{"compound": "B2 cobalt monosilicide", "method": "WC", "DOS within ~0.2 eV of EF [states/eV per atom]": 0.768, "spin polarization P close to the Fermi level [%]": -59.58, "max. atomic spin moment ms [μ_B]": 0.632}
{"compound": "Y3NbO7", "space_group": "Cmmm", "system": "at 5 GPa", "method": "r2SCAN meta-GGA", "remark": "doubtful", "effective mass of electrons [m₀]": 0.91}